Calculated properties

[LAK ΔSCF on r²SCAN geometries] a-InGaZnO4, Zn atom (with a share of the trapped electrons; neighbours O at 1.99, 2.02 and 2.03 Å; nearest metal In at 2.55 Å; 5.51 Å from the defect) at interstitial H (charge -1; as a hydroxyl; nearest metals Zn at 2.5 Å, Ga at 2.6 Å, Ga at 2.6 Å, Zn at 2.7 Å and In at 3.0 Å) (remark: not checked against measurements; a learned potential made the glass; it may ionize in a larger cell; metals trap two of the electrons, and in HSE06 such forms are almost never as stable as charge +1; includes a lasting rearrangement of the glass; without the cell's charged background, about 0.2 eV higher per unit of positive charge): core-level Zn 2p binding-energy shift (relative to its element's mean in the defect-free film) = -0.11 eV